DFT results

Formula  Symmetry  System  Method  Remark  Surface energy [J/m²]  measured
CoIrSi<sub>2</sub> (001)  P2<sub>1</sub>, no. 4  thickness t = 4.6 Å  MACE-MPA-0 (machine-learned potential)  -  1.56  -
WC-type NbN  P-6m2  (11-20) surface, 4.4 Å film  r²SCAN  doubtful: it includes the strain energy of another functional's geometry  3.20  -
zinc-blende gallium(III) phosphide (110)  -  thickness t = 21.1 Å  GGA-PBEsol  -  0.89  surface energy = 1.5 J/m² (single crystal, (110) face, indentation bend fracture)
InGaNAs  R3m  (11-20) surface, 7.4 Å film  r²SCAN+D3(BJ)  doubtful: it includes the strain energy of another functional's geometry  0.11  -
InTi<sub>2</sub>N<sub>3</sub> (10-10)  P-3m1, no. 164  thickness t = 5.3 Å  MACE-MPA-0 (machine-learned potential)  -  1.26  -
zinc-blende gallium bismide (110)  -  thickness t = 11.2 Å  GGA-PBE  doubtful: it includes the strain energy of another functional's geometry  0.33  -
HfZrTiN3  P3m1  (11-20) surface, 7.8 Å film  r²SCAN  -  2.84  -
La<sub>2</sub>SO<sub>6</sub> (001)  C2/c, no. 15  thickness t = 4.0 Å  GGA-PBE  -  0.64  -
Zr<sub>4</sub>CN<sub>3</sub> (010)  C2/m, no. 12  thickness t = 8.1 Å  GGA-PBEsol  -  3.06  -
CoCu  P-6m2  (11-20) surface, 4.9 Å film  GGA-PBE  doubtful: it includes the strain energy of another functional's geometry  2.48  -
B2 rubidium chloride (110)  -  thickness t = 8.2 Å  PBEsol+D3  -  0.39  -
AlBN<sub>2</sub> (010)  Cm, no. 8  thickness t = 6.8 Å  GGA-PBEsol  -  1.56  -
B1 magnesium sulphide (110)  -  thickness t = 11.0 Å  r²SCAN+D3(BJ)  doubtful: it includes the strain energy of another functional's geometry  1.24  -
zinc-blende gallium(III) antimonide (110)  -  thickness t = 4.3 Å  PET-MAD-S 1.6 (machine-learned potential)  -  0.48  -
CuFe  R-3m  (11-20) surface, 6.2 Å film  CHGNet 0.3.0 (machine-learned potential)  -  1.48  -
Ge<sub>2</sub>STe (010)  Cm, no. 8  thickness t = 8.1 Å  DFT-LDA  doubtful: it includes the strain energy of another functional's geometry  0.42  -
Ni<sub>2</sub>GeSi (100)  P2<sub>1</sub>, no. 4  thickness t = 9.2 Å  GGA-PBEsol  -  0.77  -
scheelite lanthanum orthoniobate (001)  -  thickness t = 5.9 Å  DFT-LDA  doubtful: it includes the strain energy of another functional's geometry  0.87  -
fcc aluminium (001)  -  thickness t = 10.0 Å  MACE-MPA-0 (machine-learned potential)  -  1.00  Al (fcc, Fm-3m): mean surface energy = 1.085 J/m² (polycrystal)
Ga2AlP3  I-4m2  (100) surface, 7.7 Å film  PBE+D3  doubtful: it includes the strain energy of another functional's geometry  0.99  -
Cr (chromium metal)  Im-3m, no. 229  (111) surface plane, thickness t = 4.9 Å  r²SCAN  -  3.81  Cr (Im-3m): mean surface energy = 2.3 J/m² (solid at melting point)
dhcp cobalt metal (0001)  P6<sub>3</sub>/mmc, no. 194  thickness t = 6.0 Å  GGA-PBEsol  -  2.58  Co (Fm-3m): mean surface energy = 2.282 J/m² (high temperature, near melting point)
NiCoCaAs<sub>2</sub> (100)  I-4m2, no. 119  thickness t = 8.0 Å  PET-OMat-S (machine-learned potential)  -  0.84  -
Ag<sub>3</sub>Zn (0001)  P6<sub>3</sub>/mmc, no. 194  thickness t = 11.6 Å  WC  doubtful: it includes the strain energy of another functional's geometry  1.01  -
ZnMgO<sub>2</sub> (010)  Cm, no. 8  thickness t = 4.9 Å  r²SCAN  -  1.41  -
Al<sub>4</sub>Ag (10-11)  R-3m, no. 166  thickness t = 7.5 Å  MACE-MPA-0 (machine-learned potential)  -  0.83  -
orthorhombic distrontium silicide (010)  Pnma, no. 62  thickness t = 7.7 Å  PET-MAD-S 1.6 (machine-learned potential)  -  0.71  -
Be<sub>2</sub>CaAs<sub>2</sub> (11-20)  P-3m1, no. 164  thickness t = 11.4 Å  DFT-LDA  -  0.86  -
Mg<sub>3</sub>F<sub>2</sub>Br<sub>4</sub> (100)  I4/mmm, no. 139  thickness t = 11.8 Å  GGA-PBE  -  0.12  -
SiO<sub>2</sub> (silicon dioxide)  I-4, no. 82  (110) surface plane, thickness t = 6.3 Å  GGA-PBEsol  doubtful: it includes the strain energy of another functional's geometry  1.70  SiO2 (amorphous): mean surface energy = 0.26 J/m² (siloxane (Si-O-Si) surface)
pyrite palladium diselenide (001)  -  thickness t = 9.5 Å  r²SCAN  -  0.27  -
Ag<sub>3</sub>Li (100)  I4/mmm, no. 139  thickness t = 4.0 Å  WC  doubtful: it includes the strain energy of another functional's geometry  0.99  -